Within DFT (PBEsol), NiAlPb (F4̄3m, #216) is found to have a bulk modulus B of 91 GPa.
Ti₆CuP₂ (P6̄2m, #189) was studied in hybrid DFT (HSE06), where its bulk modulus B equals 162 GPa.